Within r²SCAN+rVV10, TlTmTe2 in R-3m is found to have a heat of formation of -1.20 eV atom⁻¹. Within PBE0, Be3Sc2F12 in Pbcn is found to have a heat of formation of -3.78 eV atom⁻¹. Within hybrid DFT (HSE06), Ba2TcO4 in I4/mmm is found to have a heat of formation of -2.41 eV atom⁻¹. Within r²SCAN+U, CsFe3O4 in P-42c is found to have a heat of formation of -1.48 eV atom⁻¹. Within hybrid DFT (HSE06), Hf7Ti3O20 in P-1 is found to have a heat of formation of -3.48 eV atom⁻¹. ScAlSe3 in C2/m was studied in DFT (r2SCAN), where its heat of formation equals -1.45 eV atom⁻¹. Ba3Y2Cu2PtO10 in C2/m was studied in DFT (r2SCAN), where its heat of formation equals -2.41 eV atom⁻¹. RbCrH3 in P63/mmc was studied in r²SCAN+rVV10, where its heat of formation equals -0.15 eV atom⁻¹. Within r²SCAN+rVV10, CaAl2Se4 in Ama2 is found to have a heat of formation of -1.39 eV atom⁻¹. CrVO4-type TiPO4 in Cmcm was studied in DFT (r2SCAN), where its heat of formation equals -2.78 eV atom⁻¹. Within DFT (r2SCAN), Cs2CoSiO5 in Aem2 is found to have a heat of formation of -1.99 eV atom⁻¹. WB in Fm-3m was studied in DFT-PBE, where its heat of formation equals -0.15 eV atom⁻¹. In experiments on WB (α, tetragonal Bg α-MoB-type, I41/amd), the formation enthalpy is -63 kJ/mol (298 K). Within r²SCAN+rVV10, Sr2CrVO6 in Fm-3m is found to have a heat of formation of -3.00 eV atom⁻¹. C3H3PN2 in Cm was studied in r²SCAN+D4, where its heat of formation equals 0.20 eV atom⁻¹. PrRe2B6 in Immm was studied in DFT-PBE, where its heat of formation equals -0.36 eV atom⁻¹. Rb3Pt2Sc3S10 in Cm was studied in r²SCAN+rVV10, where its heat of formation equals -1.47 eV atom⁻¹. CsCuThTe3 in Pnma (non-spin-polarized) was studied in r²SCAN+rVV10, where its heat of formation equals -1.10 eV atom⁻¹. Within DFT (r2SCAN), CdAl2SeS3 in P1 is found to have a heat of formation of -1.11 eV atom⁻¹. NiFe5O8 in R-3m was studied in DFT (r2SCAN), where its heat of formation equals -1.62 eV atom⁻¹. CaRh3Si2 in P6/mmm was studied in DFT (r2SCAN), where its heat of formation equals -0.96 eV atom⁻¹. Within DFT (r2SCAN), MAX-phase Ti2GaN is found to have a heat of formation of -1.33 eV atom⁻¹. Within DFT (r2SCAN), Li2LuScO4 in I-4m2 is found to have a heat of formation of -3.20 eV atom⁻¹. Within DFT (r2SCAN), Mn2O2(SeO4) in C2 is found to have a heat of formation of -1.41 eV atom⁻¹. NaSbSe2 in P21/c was studied in DFT (r2SCAN), where its heat of formation equals -0.74 eV atom⁻¹. Within r²SCAN+rVV10, Ac5SbSe4 in P63/mmc is found to have a heat of formation of -2.00 eV atom⁻¹. Within r²SCAN+rVV10, CsFeSe2 in I-4m2 is found to have a heat of formation of -0.87 eV atom⁻¹. NdRuSi in P4/nmm was studied in DFT-PBE, where its heat of formation equals -0.76 eV atom⁻¹. Cs2PbFe(CN)6 in Fm-3m was studied in r²SCAN+rVV10, where its heat of formation equals -0.12 eV atom⁻¹. Within DFT (r2SCAN), Zr2TiNb6Cu in R-3m is found to have a heat of formation of 0.08 eV atom⁻¹. GaP in I-43d was studied in hybrid DFT (HSE06), where its heat of formation equals -0.27 eV atom⁻¹. Experimentally, GaP (sphalerite, F-43m) has a formation enthalpy of -24.4 kcal/mol, or -0.529 eV/atom (298 K, dissociation pressure). Within DFT (r2SCAN), LiMnCl3 in R3c is found to have a heat of formation of -1.79 eV atom⁻¹. Within r²SCAN+rVV10, Ba2AuBi in I4/mmm is found to have a heat of formation of -0.99 eV atom⁻¹.